{"formula": "Ta4Nb4MnFe", "sg": "Cmmm, no. 65", "case": "ε_[010] = +1.6%, uniaxial", "xc": "MACE-MPA-0 (machine-learned potential)", "min. optical phonon freq. at Γ (imag. as negative) [cm-1]": 69.00}
{"formula": "NbRh2Cu", "sg": "P4/mmm", "xc": "r2SCAN", "remark": "without LO-TO splitting", "highest phonon wavenumber at q = 0 (without LO–TO splitting) [cm-1]": 228}
{"formula": "phosphorus", "sg": "R-3m, no. 166", "xc": "SG4", "calculated electronic band gap [eV]": 2.3, "measured": "P (black, Cmce): band gap = 0.31 eV (electrical and photoconductivity measurements)"}
{"formula": "Li3ErBi2", "sg": "P-3m1, no. 164", "xc": "PBEsol", "volume per atom [A^3/atom]": 22}
{"formula": "ZnSbSe2S", "sg": "P-1, no. 2", "xc": "r²SCAN+D3(BJ)", "ΔH_f [eV per atom]": -0.3}
{"formula": "Ga2Al3Se8", "sg": "C2/m", "xc": "optPBE-vdW", "ΔH_f [eV per atom]": -0.7}
{"formula": "Rb3AuC4N4", "sg": "R3c, no. 161", "case": "in the K3AuC4N4 lattice", "xc": "r²SCAN0", "calculated lowest direct bandgap [eV]": 6.601}
{"formula": "PbHg2ZnTe4", "sg": "P-4m2", "xc": "HSE06", "calculated lowest direct bandgap [eV]": 1.163}
{"formula": "SrRu2O6", "sg": "P-31m, no. 162", "case": "(10-10) plane strained biaxially by +1.6%", "xc": "PBEsol", "min. optical phonon freq. at Γ (imag. as negative) [cm-1]": 102.4}
{"formula": "CuPt", "sg": "P4/mmm, no. 123", "xc": "PBEsol", "N(E) within ~0.2 eV of E_F [states/eV per atom]": 1.062, "⟨v_F⟩ [10⁵ m/s]": 3.752}
{"formula": "Ga4SiO4", "sg": "I-4, no. 82", "xc": "SevenNet-l3i5 (machine-learned potential)", "elastic stiffness coefficient c44 [GPa]": 32.23, "Voigt-Reuss-Hill Poisson ratio ν_VRH": 0.350, "longitudinal wave velocity of the polycrystalline aggregate [km/s]": 4.938, "S-wave velocity of the polycrystalline material [km/s]": 2.374, "Debye temperature Θ_D from the average sound velocity [K]": 314.5}
{"formula": "AuC2N3", "sg": "Cmcm, no. 63", "xc": "r²SCAN+D3(BJ)", "remark": "without LO-TO splitting", "highest phonon wavenumber at q = 0 (without LO–TO splitting) [cm-1]": 2473}